First-principles data

Compound	Space group	Functional	Net magnetic moment [μB per atom]
K₃TaTe₄	I4̄3m	DFT-r2SCAN	0.00
LiClO4	I41/amd	rev-vdW-DF2	0.00
LaHfTaO₆	P312	DFT-PBE	0.00
Mg2Rh10H3	P-3m1	DFT-r2SCAN	0.00
CsAlPoTe	Fmmm	HSEsol	0.00
HgMnF6	R-3	r2SCAN+U	0.38
BaGaSi	P-6m2	r2SCAN+rVV10	0.00
Mg₂As₂O₅	C2/c	DFT-PBE	0.00